DFT results

compound, system, theory, remark, nearest-neighbor distance of Ir [Å]
single interstitial Ir atom in a-Nb2O5, "q = +1, average of the lowest-energy sites of the cells", r2SCAN meta-GGA, this method missed its lab check; a learned potential made the glass, 2.01